Calculated properties

Compound, Symmetry, Case, Theory, Result
O6Sn2Ti, "P42/mnm, tetragonal", -, r²SCAN, "r2SCAN phonon thermal conductivity in the a direction at 300 K from Boltzmann transport theory 17.65 W/(m·K); lattice thermal conductivity along the b axis at 300 K (BTE, r2SCAN) 17.65 W/(m·K); lattice thermal conductivity κL in the c direction at 300 K from the phonon BTE with the r2SCAN functional 21.08 W/(m·K); phonon mean free path at 50% cumulative lattice thermal conductivity at 300 K (BTE, r2SCAN) 63.0 nm; r2SCAN-BTE orientationally averaged lattice thermal conductivity at 300 K in the isotopically pure limit 19.26 W/(m·K); four-phonon contribution to the total scattering rate of heat-carrying phonons at 300 K (BTE, r2SCAN) 4.0 %"
Ba2In5Zn3, "Ibam, orthorhombic", (130) surface, r²SCAN, electron work function 3.46 eV
YSi2, P6/mmm, -, r²SCAN, CIELAB a* − b* -3.7
B2MgO4, "C2/c, monoclinic", -, r2SCAN+rVV10, shear modulus μ 108 GPa; Young's modulus E 269 GPa